Calculated properties

Formula & Space group & Method & Density [g/cm³] & Energy above competing phases [meV/atom] & Cohesive energy [eV/atom] & States at Fermi level [per eV per atom] \\
\hline
Ag$_2$HgZn$_2$ & I4/mmm, No. 139 & r2SCAN+rVV10 & 10.90 & 76 & 2.06 & 0.27 \\